Computed values

We ran HISS on a silicon–boron defect pair (Si_N–B_Si) in beta-silicon nitride (3-fold Si-coordinated N site, mean distance 1.74 Å, total magnetic moment 1 μB for q = -1 and 0 μB for q = -2, metastable configuration for q = -1) (remark: one charge is never the lowest (negative U); the same atoms are lower as another defect; such values missed their lab check) and found that its emission FWHM at 0 K for electron capture in charge state -1 is 0.51 eV and its PL band width W(0 K) for hole capture by the -2 state is 0.53 eV.

When Ca on Hf's site next to S on O's site in monoclinic HfO2 (space group P21/c) (in its lowest form at each charge) is calculated with HSE (remark: not checked against measurements), the change in defect formation energy at -1.5% volumetric strain under hydrostatic deformation, charge state +2, Fermi level at the VBM is 297 meV, the change in defect formation energy at +1.5% volumetric strain under hydrostatic deformation, charge state +2, Fermi level at the VBM is -319 meV, the strain-induced shift in formation energy under -2% in-plane biaxial strain on (001), q = +2, E_F = E_VBM is 604 meV, the strain-induced shift in formation energy under +2% in-plane biaxial strain on (001), q = +2, E_F = E_VBM is -725 meV, the ΔE_f (q = +2, E_F = E_VBM) at -1% strain under uniaxial stress along [100] is 112 meV and the ΔE_f (q = +2, E_F = E_VBM) at +1% strain under uniaxial stress along [100] is -120 meV.

We ran RPBE at r2SCAN's lattice on O on N's site next to Zr on Al's site in wurtzite AlN (space group P63mc) (charge -1, Cs symmetry, atom: the defect's O, with 3 Al and 1 Zr as neighbours) and found that its highest single-atom vibrational wavenumber with all other atoms frozen is 704 cm⁻¹.

When one He atom in amorphous-phase GeSe2 (at one cell's bottleneck, in a ring of 10 Ge and 10 Se atoms, centred 2.5 Å from the nearest atom of the undisturbed glass, closest contact He to Se 2.70 Å) is calculated with r2SCAN+rVV10 (remark: not checked against measurements; a learned potential made the glass), the E_a for permeation (highest transition state on the easiest route through the glass vs. the free gas) is 0.21 eV, the E_TS − E_min for diffusion (TS: highest point of the easiest path through the glass, min: lowest-energy site) is 0.22 eV and the ΔZPE (permeation barrier) is 0.03 eV.

When S-doped BP (F-43m, 3.12% of P sites substituted, 1.3×10²¹ cm⁻³) (regularly spaced neutral dopants, constrained to the pristine r2SCAN cell, no SO coupling) is calculated with LAK on r2SCAN geometries (remark: the same calculation in HSE06 missed its lab check), the calculated band-gap change ΔE_g for jellium electron doping of the pure host to the same carrier concentration is -0.011 eV, the m*_opt (undoped host + jellium, same electron concentration) is 0.416 m_0 and the Drude plasma frequency of the pristine host with the same electron concentration and a uniform compensating background is 2.11 eV.

When the surface reaction Al(CH3)3(ads) → Al(CH3)2(ads) + CH3(ads) on Ru(10-15) at an initial CH3 coverage of 7.4 nm⁻² (surface cell area 1.35 nm²) is calculated with RPBE//rev-vdW-DF2 (remark: a bond is so stretched that an adsorbate may be little more than its pieces; the layer rearranges into a higher form than its reference, and a lower one may exist; an adsorbed state may be short-lived; the reactant is unbound in this method, so this means little), the barrier height from the adsorbed reactant to the transition state is 0.09 eV.

When the reaction O-H* + TiCp(NMe2)3 → O-Ti(C5H5)(NMe2)2* + HNMe2 (first ligand exchange) on α-cristobalite SiO2(101) surface with 4.9 single silanol groups/nm² (1.63 nm² supercell) is calculated with rev-vdW-DF2//r2SCAN+rVV10 (remark: r2SCAN+rVV10 missed its lab check on barriers; a barrierless path may exist; a higher saddle may lie on the way; the saddle covers only a later part of the step), the forward energy barrier from the beginning of the minimum-energy path is 0.26 eV and the relative energy of the TS (separated reactants = 0) is -0.97 eV.

We ran HSE06 on r2SCAN geometries on a Ga atom (bonded to 5 O; to 4 O without the defect; 3.85 Å from the defect) at interstitial H (charge -1; as H on metal; nearest metals Zn at 1.7 Å, Zn at 1.9 Å, Zn at 2.5 Å, Zn at 2.8 Å and Zn at 3.1 Å) in amorphous In-Ga-Zn-O (In:Ga:Zn = 2:1:3) (remark: such values missed their lab check; a learned potential made the glass; usually not the lowest form at this charge; includes a lasting rearrangement of the glass) and found that its ⁷¹Ga quadrupolar coupling constant C_Q is -7.9 MHz.

When a ruthenium-for-gallium substitution (Ru_Ga) in gallium(III) phosphide (charge -1, spin 1, about C3v symmetry, nucleus: P with 4 Ga at 2.35 to 2.37 Å, 5.95 Å from the atom with the most spin, mean of 6 alike) is calculated with HSE (remark: the ground state is unsure; the isotropic part lacks core polarization), the isotropic ³¹P hyperfine coupling constant is 35.4 MHz and the anisotropic part of the ³¹P hyperfine tensor, (A∥ − a_iso)/2 is 3.38 MHz.

When Mn on C's site in C (space group Fd-3m) (charge 0, spin 1/2, about D2d symmetry, nucleus: Mn with 12 C at 1.76 to 2.57 Å, part of the defect and with the most spin) is calculated with r2SCAN on HSE06 geometries, the integrated spin magnetization in the atom's Voronoi volume is 1.014 electrons.

We ran B3LYP-D4/C-PCM on the first transition state in the aqueous cleavage of the Si-N bond of SiF2-NH in the ring SiF2NH(SiH2NH)2 (a cluster model of silicon nitride) by water (helped by H3PO4) (3 further explicit waters, etchant at 1 mol/L, associative path; at this point: Si-O forms) (remark: the vibrations don't confirm a saddle) and found that its distance between the central Si and the leaving N is 1.719 Å, its imaginary frequency magnitude is 28 cm⁻¹, its bond-forming Si–O distance is 2.449 Å and its angle between the forming bond and the leaving-group bond is 76 degrees.

We ran optB88-vdW//rev-vdW-DF2 on SiH4 on I-covered, Si-terminated TiSi2(111) (C54 phase, I coverage 6.6 nm⁻²) (surface cell area 1.36 nm²) (remark: the same calculation in rev-vdW-DF2 missed its lab check on clean surfaces; the surface itself rearranges; an adsorbed state may be short-lived) and found that its adsorbate binding energy (negative = attractive) is -0.27 eV.

When the cleavage of the Ge–Ge bond in the Ge cluster model GeH2(GeH3)-GeH3 by aqueous OH⁻ (no additional explicit waters, 1 M etchant, associative pathway) is calculated with LC-ωPBE-D3(BJ)/SMD//B3LYP-D4 (remark: this method missed its lab check; with so few waters the barrier may be far off; ωB97M-V's barriers for Ge and SiGe are far above those from measured etch rates), the Gibbs free energy barrier at 25 °C (largest rise from the reactants or any preceding minimum) is 87.6 kJ/mol and the log10 of the reaction rate per bond in 1/s from the Eyring equation at 25 °C with 1 M etchant is -2.6.

When a vacancy–nitrogen defect pair (Va_O–N_O) in zircon (ZrSiO4) (charge +2, spin 1/2, about Cs symmetry, nucleus: O with 1 Si at 1.63 Å and 2 Zr at 2.15 to 2.29 Å, 2.89 Å from the atom with the most spin, mean of 2 alike) is calculated with r2SCAN on HSE06 geometries (remark: in a test radical the isotropic part was over 25% off the all-electron value), the isotropic hyperfine interaction with the oxygen-17 nucleus is -2.19 MHz and the ¹⁷O dipolar hyperfine coupling T (A∥ = a_iso + 2T) is -2.51 MHz.

We ran r²SCAN on an additional silver atom in the amorphous Zr41Si11N48 matrix (relaxed from the largest voids, site-averaged) (remark: a learned potential made the glass) and found that its q_Bader(Ag) at the lowest-barrier saddle point is -0.28 e, its Bader volume of Ag at the saddle point of the lowest-barrier hop is 21.2 Å³, its atomic magnetic moment of Ag at the saddle of the minimum-barrier hop is 0 μ_B and its Ag nearest-neighbor distance in the transition state of the easiest hop is 2.31 Å.

When the Si vacancy near the interface of a SiO2 layer on 4H-SiC(1-100) (4H-SiC side of interface 2, 0.2 Å deep, C_3O_1 site) is calculated with HISS (remark: one site in one model; a metastable level in HSE06; the defect moves or rebonds away from this site; a broken-symmetry spin state; the same calculation in HSE06 missed its lab check), the thermodynamic charge-state transition energy (0/-1) measured from the valence band top of 4H-SiC is 2.09 eV.

We ran r²SCAN on an iridium-for-titanium substitution (Ir_Ti) in RuTi (space group Pm-3m) (remark: not checked against measurements) and found that its heat of solution of iridium (references: bulk Ir and bulk Ti) is 2.73 eV.

When (Sr, Hf) co-doped layered hexagonal GaN with 8.33% Sr and 8.33% Hf on the cation sites, layers held flat (zero pressure, one Ga40Sr4Hf4N48 SQS) is calculated with GGA-PBEsol (remark: not checked against measurements), the energy relative to the wurtzite phase is 355.4 meV per formula unit.

When Si3H8 adsorbed on Co/Si-terminated CoSi(100) precovered with 0.6 iPr-dad per nm² (1.56 nm² cell, iPr-dad: 1,4-diisopropyl-1,4-diazabutadiene) is calculated with rev-vdW-DF2 (remark: an adsorbate has partly split; an adsorbed state may be short-lived; it may split as it lands), the shortest adsorbate-to-substrate Si–Co bond distance is 2.29 Å, the shortest adsorbate-to-substrate H–Co bond distance is 1.52 Å, the nearest-neighbour distance from adsorbate Si to surface Si is 2.42 Å, the longest Si-H bond length in the adsorbate is 1.88 Å and the max. Si-Si bond length (adsorbate) is 2.68 Å.

When N-substituted 4H-SiC (P63mc, dopant concentration 3.8×10²⁰ cm⁻³, 0.781% of Si positions) (periodic array of neutral dopants, site beside 4 C (quasi-cubic), at the undoped r2SCAN lattice, second-lowest competing form, moved to the site beside 4 C (hexagonal), site symmetry 3m) is calculated with r²SCAN (remark: not checked against measurements), the energy relative to the preferred form with site symmetry m is 0.05 eV, the average N nearest-neighbor distance is 1.809 Å, the minimum nearest-neighbour distance of N is 1.602 Å, the maximum nearest-neighbour distance of N is 2.430 Å, the displacement Δr of N relative to the host lattice site is 0.34 Å and the total moment μ_tot per dopant is 1 μ_B.

When migration of the silver interstitial in hafnium (space group P6_3/mmc) is calculated with optB86b-vdW on r2SCAN geometries (remark: not checked against measurements; too small to resolve in some methods; activation energies built on it missed their lab check), the E_m (3D) is 0.10 eV.

We ran transition-state theory with Eckart tunneling on ωB97M-V//ωB97X-D3(BJ) on the ligand-exchange pathway from SiCl2(CH3)2 + Al(CH3)3 to SiCl(CH3)3 + Al(CH3)2Cl in the gas phase (remark: not checked against measurements) and found that its log10 of the per-collision reaction probability at 100 °C in the high-pressure limit is -18.9, its log10 of the per-collision reaction probability at 200 °C in the high-pressure limit is -16.2, its log10 of the per-collision reaction probability at 300 °C in the high-pressure limit is -14.5 and its log10 of the per-collision reaction probability at 400 °C in the high-pressure limit is -13.2.

When the reaction Zr(C2H5)* + F* + Zn(C2H5)2(g) → Zr(C2H5)2* + ZnF(C2H5)(g) at a top Zr atom (originally bonded to 6 F; already out on the surface, 6.4 Å from its lattice site) on F-terminated m-ZrO2(-111) (18.0 F nm⁻²) (restructured surface, 1.33 nm² supercell) is calculated with HSE06-D3(BJ)//r2SCAN+rVV10 (remark: not checked against measurements; includes a rearrangement of the surface; the surface has many rebuilt forms, and lower ones may exist; the surface is metastable, as it has a lower form), the ΔE_rxn for the ligand-uptake step is 1.14 eV.

When a titanium–nitrogen defect pair (Ti_Mg–N_O) in magnesia (ground-state structure at each charge state q) is calculated with DD-r2SCAN (remark: not checked against measurements), the charge-state +1 relaxation volume, Fermi level pinned to the valence band edge is 2.8 Å³, the relaxation volume of the defect with charge +1, electron chemical potential at the CBM is 13.2 Å³, the rate of change of the formation energy with equibiaxial tensile strain in (001), charge +1, Fermi level at the top of the valence band is -44 meV/% and the strain coefficient of the formation energy for uniaxial stress along [110], tension positive, charge state q = +1, E_F = VBM is -21 meV/%.